First-principles data

| Compound | Space group | Theory | Result |
|---|---|---|---|
| ZrH$_{3}$ | #223 | PBEsol | density 5.63 g/cm³; states at Fermi level 0.23 per eV per atom |
| Mn$_{2}$Co | #139 | PBE | density 8.26 g/cm³; energy above competing phases 34 meV/atom; cohesive energy 4.30 eV/atom; states at Fermi level 0.89 per eV per atom |